First-principles data

| Formula | System | Method | Remark | Result |
|---|---|---|---|---|
| bcc Mo(110) / Si-terminated fluorite CoSi2(111) junction | listed from the bottom up, matched at 12:7 surface cells, strained by up to 1.7%, each crystal's close-packed rows turned from the last one's by 24° | RPBE | the same calculation in r2SCAN missed its lab check; an idealized interface | W<sub>adh</sub>, CoSi<sub>2</sub> on Mo 3.15 J m-2 |
| the hcp Ru(0001) / AlAu2-terminated P21/m AuAl(101) junction | listed from the bottom up, matched at 10:2 surface cells, strained by up to 2.7%, each crystal's close-packed rows turned from the last one's by 8° | DFT-PBEsol | the same calculation in r2SCAN missed its lab check; an idealized interface | W<sub>adh</sub>, AuAl on Ru 3.40 J m-2 |
| the bcc Mo(110) / fcc Ir(111) junction | the lowest in energy of 3 small samples, listed from the bottom up, matched at 14:15 surface cells, strained by up to 1.1%, each crystal's close-packed rows turned from the last one's by 11°, with about 25% of the atoms exchanged at random between the two interfacial planes | DFT-PBEsol | the same calculation in r2SCAN missed its lab check; the mixing is imposed, and needn't be stable | interfacial work of adhesion between the Mo underlayer and the Ir overlayer, with the demixing contribution included 5.78 J m-2 |
| N-terminated rock-salt TiN(111) / L12 Al3Sc(111) junction | listed from the bottom up, matched at 4:1 surface cells, strained by up to 1.8%, close-packed rows parallel | RPBE | the same calculation in r2SCAN missed its lab check; an idealized interface | work of adhesion per unit area for Al<sub>3</sub>Sc atop TiN 3.58 J m-2 |
| the rock-salt TiN(001) / fcc Cu(111) junction | listed from the bottom up, matched at 3:5 surface cells, strained by up to 1.7%, each crystal's close-packed rows turned from the last one's by 14° | DFT-PBEsol | the same calculation in r2SCAN missed its lab check; an idealized interface | work of adhesion (W<sub>adh</sub>) between the lower TiN slab and the upper copper slab 1.43 J m-2 |
| the bcc Mo(110) / fluorite PtAl2(110) junction | listed from the bottom up, matched at 14:4 surface cells, strained by up to 2.5%, each crystal's close-packed rows turned from the last one's by 14° | RPBE | the same calculation in r2SCAN missed its lab check; an idealized interface | W<sub>adh</sub>, PtAl<sub>2</sub> on Mo 2.77 J m-2 |
| MnP-type NiSi(010) / CsCl-type NiAl(110) junction | listed from the bottom up, matched at 3:8 surface cells, strained by up to 2.8%, each crystal's close-packed rows turned from the last one's by 6° | RPBE | the same calculation in r2SCAN missed its lab check; an idealized interface; a lower structure may exist | work of adhesion per unit area for NiAl atop NiSi 2.05 J m-2 |
| the Ti-terminated rock-salt TiN(111) / Al-terminated θ-CuAl2(110) junction | listed from the bottom up, matched at 19:7 surface cells, strained by up to 1.4%, each crystal's close-packed rows turned from the last one's by 10° | DFT-PBEsol | the same calculation in r2SCAN missed its lab check; an idealized interface | work of adhesion per unit area for CuAl<sub>2</sub> atop TiN 3.31 J m-2 |
| the CsCl-type NiAl(110) / one sheet of graphene / CsCl-type NiAl(110) junction | listed from the bottom up, matched at 8:18:8 surface cells, strained by up to 1.4%, close-packed rows parallel, taking the sheet's zigzag rows | r2SCAN+rVV10 | the same calculation in r2SCAN missed its lab check; an idealized interface; a lower structure may exist | work of adhesion (between the graphene and the upper NiAl) 0.39 J/m² |
| fcc-Ir(111)/C40-VSi<sub>2</sub>(0001) interface | listed from the bottom up, matched at 3:1 surface cells, strained by up to 2%, close-packed rows parallel | RPBE | the same calculation in r2SCAN missed its lab check; an idealized interface | W<sub>adh</sub>, VSi<sub>2</sub> on Ir 4.28 J m-2 |
| 2 atomic planes of hcp Ru(0001) sandwiched between two fcc Cu(111) electrodes | listed from the bottom up, coherent, strained by up to 6.5%, close-packed rows parallel, the two leads aligned | DFT-r2SCAN | this method missed its lab check; an idealized interface; a layer is distorted or partly rebuilt | work of adhesion between the ruthenium and the upper copper 3.53 J m-2 |
| coincidence interface of tetragonal MoSi2(110) with TiN(001) | matched at 6:12 surface cells, rotated by 1.7°, TiN strained by 2.7% and -3.8% | DFT-r2SCAN | this method missed its lab check; an idealized interface; the partner is strained, as a thick film wouldn't be | work of adhesion, W<sub>ad</sub> 1.18 J m-2 |